DFT results

Within WC, the (111) surface of AuSn2 (Fm-3m) (3.9 Å film) is found to have a density of states within about 0.2 eV of the Fermi level of 0.567 states/eV per atom.
Within PBE, VWSi4 (No. 65) is found to have a density of states within about 0.2 eV of the Fermi level of 0.322 states/eV per atom.
Within PBEsol+D3(BJ), an AuAlGa(110) slab (No. 216) (slab thickness = 4.3 Å) is found to have a density of states within about 0.2 eV of the Fermi level of 0.461 states/eV per atom.
a B2 CoAl(110) slab (slab thickness = 10.1 Å) was studied in PBEsol, where its density of states within about 0.2 eV of the Fermi level equals 0.595 states/eV per atom.
Within PW91, a Nb2CN(11-20) slab (No. 156) (slab thickness = 6.5 Å) is found to have a density of states within about 0.2 eV of the Fermi level of 0.535 states/eV per atom.
a CaCu2Si2(100) slab (No. 139) (slab thickness = 8.1 Å) was studied in r2SCAN, where its density of states within about 0.2 eV of the Fermi level equals 0.394 states/eV per atom.
Nb2WCN2 (Amm2) was studied in PBEsol, where its density of states within about 0.2 eV of the Fermi level equals 0.124 states/eV per atom.
a TaNbWC3(010) slab (No. 44) (slab thickness = 6.7 Å) was studied in WC, where its density of states within about 0.2 eV of the Fermi level equals 0.502 states/eV per atom.